{"formula": "Zn₂Ni₂O₃(O₂)", "sg": "R3̄m", "xc": "r²SCAN+U", "largest local moment [μ_B]": 1.68, "spontaneous magnetization [T]": 0.00, "energy of the lowest non-ferromagnetic order relative to the ferromagnetic state [meV per magnetic atom]": -52}
{"formula": "MgSO₂", "sg": "P1̄", "xc": "r²SCAN+rVV10", "magnetization M [μB/atom]": 0.00}
{"formula": "Rb₂K₂ZrPo₄", "sg": "Pnma", "xc": "r²SCAN+rVV10", "calculated minimum direct band gap [eV]": 1.98}
{"formula": "Co2MnWO6", "sg": "R3", "xc": "r²SCAN+U", "modulus of elasticity in shear [GPa]": 56, "Young's modulus E [GPa]": 151}
{"formula": "Ti2Pt3Ag", "sg": "Pmma", "xc": "r2SCAN meta-GGA", "enthalpy of formation [eV/atom]": -0.76}
{"formula": "GaNbO₃", "sg": "C2/m", "xc": "r2SCAN meta-GGA", "magnetization M [μB/atom]": 0.00}
{"formula": "Na2ZrTeO6", "sg": "P21/c", "xc": "HSE06 hybrid DFT", "enthalpy of formation [eV/atom]": -2.10}
{"formula": "arsenic", "sg": "R3̄m", "xc": "r²SCAN+rVV10", "enthalpy of formation [eV/atom]": 0.01, "expt.": "As (γ yellow): formation enthalpy 3.53 kcal/mol (298 K)"}
{"formula": "K₂Ba₂GaGe₂", "sg": "Cmcm", "xc": "r2SCAN meta-GGA", "mass density [g/cm3]": 3.15, "energy above the lowest-energy combination of other phases [meV/atom]": 45, "cohesive energy (E_coh) [eV/atom]": 2.78, "DOS at the Fermi level [per eV per atom]": 0.52}
{"formula": "Mo3PN4", "sg": "Cm", "xc": "r²SCAN+rVV10", "magnetization M [μB/atom]": 0.00}
{"formula": "Cu6GeWS8", "sg": "F-43m", "xc": "HSE06 hybrid DFT", "calculated band gap with SOC [eV]": 1.66}
{"formula": "Be₄BC₂N", "sg": "R3̄m", "xc": "r2SCAN meta-GGA", "volume [Å³ per atom]": 7.7}
{"formula": "Hg₆TiV₂S₆", "sg": "R3̄", "xc": "r2SCAN meta-GGA", "remark": "the magnetic order is undecided", "magnetization M [μB/atom]": 0.00}
{"formula": "Sr₂YPSe₆", "sg": "I4/mcm", "xc": "r2SCAN meta-GGA", "volume [Å³ per atom]": 28.0}
{"formula": "(CH₃Cl)₂(Cl₂)", "sg": "P1̄", "xc": "rev-vdW-DF2", "volume [Å³ per atom]": 14.7}
{"formula": "CaB₂H₈", "sg": "Fddd", "xc": "r2SCAN meta-GGA", "mass density [g/cm3]": 0.92, "energy above the lowest-energy combination of other phases [meV/atom]": 300, "cohesive energy (E_coh) [eV/atom]": 3.11, "expt.": "CaB2H8 (phase not stated): density 1.069 g/cm³"}